Calculated properties

Within r2SCAN+rVV10, a surface O atom (bonded to 3 Hf, and to Si of the adsorbate; 1.4 Å below the adsorbate-free surface's top heavy atom) beside the adsorbed product of the step O-SiH2(NEt2)* + H2O → O-SiH2(OH)* + HNEt2 (earlier: SiH2(NEt2)2 binds at O-H and loses NEt2 as HNEt2) on monoclinic HfO2(-111) hydroxylated to 2.3 bridged and 2.3 terminal OH groups/nm² (coverage 0.76 per nm²) (remark: the product may have lower forms) is found to have a smallest bond length d(O–Hf) of 2.21 Å, a longest O–Hf bond length of 2.34 Å and a r(O_surf–Si_ads) of 1.76 Å.